Sb2Te3 (space group R-3m), tetradymite structure, [2-1-10] tension, transverse and shear stresses relaxed by r2SCAN+rVV10 (remark: past the first instability in r2SCAN+rVV10) -> gap between the layers (at 20% tensile strain) 2.404 Å, gap between the layers (at 22.5% tensile strain) 2.364 Å, gap between the layers (at 24.2% tensile strain) 2.337 Å, gap between the layers (at 25% tensile strain) 2.327 Å, gap between the layers (at 25.6% tensile strain) 2.315 Å, gap between the layers (at 26.2% tensile strain) 2.303 Å
BN (space group P6_3/mmc), layered hexagonal structure, (0001)[2-1-10] shear, other stresses relaxed by r2SCAN+rVV10 -> gap between the layers (at 0% shear strain) 3.263 Å, gap between the layers (at 1.4% shear strain) 3.263 Å, gap between the layers (at 3.5% shear strain) 3.267 Å, gap between the layers (at 7% shear strain) 3.275 Å, gap between the layers (at 8.8% shear strain) 3.281 Å, gap between the layers (at 10.5% shear strain) 3.287 Å